* RhAl(110)/O-terminated α-quartz SiO2(0001) coincidence interface with P substituted on Rh sites, area per solute 1.25 nm², supercell with 10:6 surface cells, rotation angle 0°, in-plane strains in SiO2 of 0.9% and -1.1%: DFT-PBEsol (remark: not checked against measurements; an idealized interface, with no sites tried inside the SiO2; the partner has distorted) E_seg at the most stable segregation site, relative to a substitutional site in bulk RhAl (negative if bound) -6.03 eV
* Zr_Al at the Σ3 (111)[1-10] STGB in CsCl-type RhAl, 0.61 nm² per solute atom: DFT-PBEsol (remark: not checked against measurements) E_seg at the most stable segregation site, relative to a substitutional site in bulk RhAl (negative if bound) -0.29 eV